DFT results

Task: estimate the vdW-DF3-opt1 result for Bi2Ru (Pnnm).
Answer: formation energy 0.12 eV/atom

Task: estimate the HSE06 result for CsSeTl (P4/nmm).
Answer: formation energy -0.77 eV/atom

Task: estimate the rev-vdW-DF2 result for CuIrO4 (I4_1md) (remark: doubtful: it includes the strain energy of another functional's geometry).
Answer: formation energy -0.77 eV/atom

Task: estimate the PBEsol result for Cs4MgCdSi2 (C2/m).
Answer: formation energy 0.01 eV/atom

Task: estimate the r2SCAN result for L21 AlCrNi2.
Answer: formation energy -0.33 eV/atom

Q: What does AM05 give for Ga3InN4 (R3m)?
A: The formation energy is -0.47 eV/atom.

Task: estimate the MACE-MPA-0 (machine-learned potential) result for C3Cr2Ti2 (R3m).
Answer: formation energy -0.42 eV/atom

Q: What does r2SCAN give for FeCuO3 (R-3) (remark: doubtful: it includes the strain energy of another functional's geometry)?
A: The formation energy is -1.05 eV/atom.

Task: estimate the SevenNet-l3i5 (machine-learned potential) result for MnRhGa (Pnma) (remark: not the ground state).
Answer: formation energy -0.40 eV/atom

Q: What does r2SCAN give for As2AuSrZn (I-4m2)?
A: The formation energy is -0.59 eV/atom.

Task: estimate the HSE06 result for AgAl3P2Se2 (P-4m2).
Answer: formation energy -0.73 eV/atom

Q: What does PBEsol give for BeLi2MgN2 (R3m)?
A: The formation energy is -0.68 eV/atom.

Q: What does PET-MAD-S 1.6 (machine-learned potential) give for Ag2SnSiTe4 (Ama2)?
A: The formation energy is -0.03 eV/atom.

Q: What does LDA give for Cd2Hg5S7 (R3m) (remark: doubtful: it includes the strain energy of another functional's geometry)?
A: The formation energy is -0.43 eV/atom.

Q: What does r2SCAN give for VTaCoSi2 (I-4m2) (remark: doubtful)?
A: The formation energy is -0.02 eV/atom.

Q: What does PET-OMAD-S (machine-learned potential) give for LaSi8Zr7 (Cm)?
A: The formation energy is -0.91 eV/atom.